DFT results

Calculations on an O atom (neighbours Zn at 1.97 Å (which has 5 O), Zn at 2.00 Å (4 O), In at 2.12 Å (5 O), Ga at 2.18 Å (5 O); 3.47 Å from the defect) at an O vacancy (charge +1; the missing O was bonded to 2 In, 1 Ga and 1 Zn; nearest metals Zn at 2.2 Å, In at 2.3 Å, In at 2.3 Å, Ga at 2.5 Å and Zn at 3.3 Å) in a-InGaZnO$_4$ with DFT (r2SCAN) (remark: a learned potential made the glass; the structure isn't a minimum in HSE06; it may ionize in a larger cell; this form is never the stable one in HSE06) yield a net s spin on the atom (in its PAW sphere) of 0.007 electrons and a net p spin on the atom (in its PAW sphere) of 0.053 electrons.